When face-centered cubic palladium is calculated with BEEF-vdW, the Pd spin moment is 0.40 Bohr magnetons.